Calculated properties

Formula & Space group & Case & Functional & Remark & Result \\
\hline
zinc-blende Si$_{0.5}$Ge$_{0.5}$ & - & missing Ge atom, ordered-alloy cell, N↑ − N↓ equivalent to 0 μB with defect charge 0 and 1 μB with defect charge -1 & HSE06 & the same atoms are lower as another defect; the spin is unsure; from an extrapolated curve; such barriers missed their lab check, and real ones can be far lower & electron capture barrier E$_b$ (classical, CCD, initial charge state q = 0) 0.21 eV \\
free-standing HfO$_2$ slab (parent phase: tetragonal P42/nmc, orientation: (100), cation layers: 5) & - & indices based on a 3.6 × 3.6 × 5.2 Å unit cell, bare surfaces & HSE06 on r²SCAN+rVV10 geometries & not checked against measurements; the k-mesh can miss a band edge & energy from the valence band maximum to the vacuum level (average of both surfaces) 6.07 eV; χ (mean of both faces) 1.43 eV; calculated band gap (counting any surface states) 4.63 eV \\
perovskite SrTiO3 with 4 Ca for Sr in 8 formula units & - & one quasi-random cell, (001) film clamped to the lattice of LaNiO3, space group Pm, pseudocubic axes a ≤ b & PBEsol on r²SCAN+rVV10 geometries & not checked against measurements; for one orientation of the dopants & average Born effective charge of Ti along the a axis 7.00 e; site-averaged b-axis Born effective charge of titanium 7.04 e; mean cc component of the Born effective charge tensor of Ti 5.99 e; average Born effective charge of O along the a axis -3.17 e; site-averaged b-axis Born effective charge of oxygen -3.19 e; mean cc component of the Born effective charge tensor of O -2.84 e \\
the gas-phase dissociative ionization e⁻ + Ti(NCO)(OMe)3 → Ti(OMe)3⁺ + NCO + 2 e⁻ & - & - & B2GP-PLYP-D3(BJ)//ωB97X-D3(BJ) & not checked against measurements & thermochemical threshold at 0 K 11.05 eV \\
gas-phase proton-transfer reaction TaF$_5$ + HCl → TaClF$_4$ + HF & - & - & PW6B95-D3(BJ)//ωB97X-D3(BJ) & the same calculation in ωB97M-V missed its lab check on activation energies; the saddle lies below the separated products & singlet TS enthalpy relative to isolated reactants (T = 298 K) 19.3 kJ mol⁻¹ \\
tetragonal (P4mm) PbTiO$_3$(001) sandwiched between SrO-terminated SrRuO$_3$(001) electrodes under short-circuit conditions & - & 17 cation planes thick, ending in TiO2, cubic perovskite SrRuO3 strained to fit the film, abrupt single-domain model, with Al in place of all the outermost cations at its top interface, polarized toward the top interface, reached by spontaneous reversal from the opposite polarity & HSE06 band edges on the r²SCAN+rVV10 line-up & this method missed its lab check; sensitive to spin; carriers spilled into the film in r2SCAN+rVV10, so barriers and fields reflect a pinned band edge, not the interface & Schottky barrier for electrons Φ$_{Bn}$ (P away from the contact) 2.53 eV; electron barrier Φ$_e$ at the interface with positive bound polarization charge 1.59 eV; hole injection barrier at the electrode from which the polarization points away 0.37 eV; hole Schottky barrier height with polarization pointing toward the interface 1.31 eV \\
Cu & Fm-3m & kink in the step along [011] on the (100) surface, unreconstructed, from the vicinal (11 -2 1) surface with kinks 7.6 Å apart and terraces 9.3 Å wide, mean over the Cu atoms with 7 neighbours within 3.03 Å & PBEsol & - & outward displacement from the bulk position normal to the vicinal surface -0.12 Å; average bond length change relative to bulk -1.9 %; ε$_d$ − E$_F$ (occupied states only) -2.40 eV \\
a-SiO$_2$ (4.1 OH/nm²) & - & reaction [CH3O3S]* + HfCp(NMe2)3 → NMe2* + [CH3O3S]Hf(C5H5)(NMe2)2 (HfCp(NMe2)3 = (cyclopentadienyl)tris(dimethylamido)hafnium) at a full inhibitor layer of methanesulfonic acid (bound by MeSO3H + OH* → CH3SO3* + H2O; 3.4 per nm²), surface cell area 1.45 nm², p = 10 Pa & transition-state theory on HSE06-D3(BJ)//r²SCAN+rVV10 & not checked against measurements; an unconfirmed saddle; one patch of a glass that a learned potential made; the slab has a lower form; with estimated vibrations & log10 of the site-normalized net reaction rate in s⁻¹ at 150 °C, with competing channels neglected -14.2; log10 of the site-normalized net reaction rate in s⁻¹ at 250 °C, with competing channels neglected -12.5; log10 of the site-normalized net reaction rate in s⁻¹ at 350 °C, with competing channels neglected -11.3 \\
R3m InGaZnO$_4$ with 25% of the Zn atoms replaced by Ta (3.1×10²¹ cm⁻³) & - & crystal with separate Ga and Zn layers, neutral dopants in a periodic supercell, undoped r2SCAN lattice parameters, C$_s$ site symmetry, without SOC & HSE06 on r²SCAN geometries & not checked against measurements & calculated band gap of the pristine host 2.996 eV \\
Si(100)-2×1 with both atoms of every dimer capped by a single H & - & reaction Si-H* + CoCp2 → Si-Co(C5H5)* + CpH (ligand exchange on a hydrogen-ended surface), 1.18 nm² surface cell & rev-vdW-DF2//r²SCAN+rVV10 & not checked against measurements; a spin crossing wasn't calculated; its electronic state is in doubt & effective energy barrier including the desorption step (largest climb from any state to any later state) 2.05 eV \\
Si-terminated fluorite CoSi2(210) with a flat, clean surface & - & primitive in-plane cell & PBEsol + Boltzmann transport & the same calculation in r2SCAN missed its lab check on pure metals & non-specularity 1 − p of electron scattering (0 if specular) 0.854; (ρ$_{film}$ − ρ$_0$)·t/2 for a thick film with two identical surfaces, averaged over current directions 14.50 μΩ cm nm; resistivity increase due to surface scattering times film thickness, per surface, for thick films carrying current along [001] 11.07 μΩ cm nm; resistivity increase due to surface scattering times film thickness, per surface, for thick films carrying current along [1$\bar{2}$0] 17.87 μΩ cm nm; diffuse scattering fraction 1 - p before relaxation (0 for specular scattering) 0.825; thickness-normalised excess resistivity Δρ·d for one surface of a thick film, 100% diffuse scattering 16.98 μΩ cm nm \\
InGaZnO$_4$ (amorphous, quench rate = 270 K/ps) & - & Ga atom (bonded to 4 O; 3.18 Å from the defect) at interstitial H (charge -1; as H on metal; nearest metals Ga at 1.6 Å, Zn at 2.5 Å, Zn at 2.8 Å, Ga at 3.1 Å and Ga at 3.2 Å) & r2SCAN & such values missed their lab check; a learned potential made the glass; usually not the lowest form at this charge & ⁷¹Ga QCC (C_Q) -24.4 MHz; EFG asymmetry parameter η 0.61 \\
reaction Mo((CH3)3CN)2Cl2* → Mo((CH3)3CN)Cl2* + (CH3)3CN* on Mo(110) & - & - & rev-vdW-DF2 & this method missed its lab check; the barrier may be far too high, as the path may not begin at the reactant's lowest pose; it probably has a faster way to split; further bonds break past the saddle & barrier height from the adsorbed reactant to the transition state 0.43 eV; transition-state energy referenced to the vapour-phase reactant -5.10 eV \\
wurtzite AlN & P63mc & Se on N's site, charge +1 & r2SCAN & such values missed their lab check, which had only other elements & mean Al 2p BE shift vs. defect-free bulk in the initial-state approximation (3 atoms 2.3 Å from the defect centre, lower-valued of 2 groups at this distance) 0.66 eV; initial-state ΔE$_B$(Al 2p) w.r.t. perfect crystal (one atom at r = 2.3 Å from defect center, higher-valued of 2 site types at this r) 0.80 eV; initial-state Al 2p BE shift vs. pristine bulk (one atom, 3.2 Å from defect center) 0.72 eV \\
amorphous 1:3:2 indium-gallium-zinc oxide & - & Ga atom (bonded to 4 O; 3.57 Å from the defect) at interstitial H (charge -1; as H on metal; nearest metals Zn at 1.7 Å, Zn at 1.7 Å, Ga at 2.8 Å, Ga at 3.0 Å and Ga at 3.4 Å) & LAK on r²SCAN geometries & such values missed their lab check; a learned potential made the glass; usually not the lowest form at this charge; the sign means little, as η is near 1 & ⁷¹Ga QCC (C_Q) 12.6 MHz \\
SnF$_4$(001) & - & reaction Sn* + F* + HCOOH(g) → Sn(HCOO)* + HF(g) at a top Sn atom (originally bonded to 6 F), 1.65 nm² surface cell & rev-vdW-DF2//r²SCAN+rVV10 & not checked against measurements & ΔE$_{uptake}$ of the ligand -0.05 eV \\
HCl on unpassivated GaP(110) & - & non-dissociative adsorption, θ = 0.80 nm⁻² & rev-vdW-DF2//r²SCAN+rVV10 & the same calculation in r2SCAN+rVV10 missed its lab check; at best metastable, as a reacted form is lower in r2SCAN+rVV10 & binding energy to the surface (negative if bound) -0.29 eV \\
electron-impact ion-pair formation from gas-phase MoSCl$_2$ giving MoCl$_2$⁺ and S⁻ & - & - & ωB97M-V//ωB97X-D3(BJ) & not checked against measurements & thermochemical threshold at 0 K 10.97 eV \\
the sublimation Nb4F20(s) → Nb4F20(g) & - & molecular crystal, space group C2/m, 1 formula unit per primitive cell & r²SCAN-D4//rev-vdW-DF2 & the same calculation in rev-vdW-DF2 missed its lab check on differences between like compounds & sublimation energy at 0 K without ZPE 125.9 kJ mol⁻¹; ΔH$_{subl}$ at T = 298 K 121.3 kJ mol⁻¹; D4 dispersion contribution to the static sublimation energy 55.6 kJ mol⁻¹ \\
one Cu atom on suspended single-layer 1T-HfS$_2$ with a closest-spaced pair of V_S, one per face & - & - & r²SCAN+rVV10 & not checked against measurements & trans-sheet penetration energy barrier measured from the as-landed position 1.01 eV \\
surface reaction Ru(CH$_2$CHCHCH$_2$)(CO)$_2$_ads → Ru(CH$_2$CHCHCH$_2$)(CO)_ads + CO_ads over Ru(0001) & - & - & harmonic transition-state theory on optB88-vdW//rev-vdW-DF2 & the same calculation in rev-vdW-DF2 missed its lab check on barriers & decadic logarithm of the forward rate coefficient in s⁻¹ at 200 °C 9.1; decadic logarithm of the forward rate coefficient in s⁻¹ at 300 °C 9.8; decadic logarithm of the forward rate coefficient in s⁻¹ at 400 °C 10.3; log10 of the reverse reaction rate per site in s⁻¹ at unit coverages and 300 °C 5.9 \\
W & Im-3m & free-standing 1.12 nm thick (110) film, 5 atomic layers & PBEsol on rescaled r²SCAN geometries & not checked against measurements & formation energy per atom relative to the parent bulk crystal at 0 K 0.633 eV/atom; excess energy per unit nominal surface area at 0 K 3.60 J m⁻² \\
LiF(100) & - & reaction LiH* → Li vacancy + LiH(g) at a top Li atom (originally bonded to 5 F), 1.18 nm² cell & rev-vdW-DF2//r²SCAN+rVV10 & not checked against measurements & desorption energy of the etching product 3.36 eV \\
amorphous indium gallium zinc oxide (In:Ga:Zn = 5:1:3 in atomic ratio) with interstitial hydrogen & - & model 1 (168 atoms/cell), Fermi level at E$_C$, reservoir ½H$_2$ & HSE06 & a learned potential made the glass; not checked against measurements & formation energy at the most stable site in charge state +1 -1.34 eV; minimum E$_{form}$ over sites (q = -1, non-hydride structures omitted at q = -1) 0.57 eV; formation energy of the charge -1 defect at its most stable site as an OH group with two electrons trapped alongside 0.55 eV \\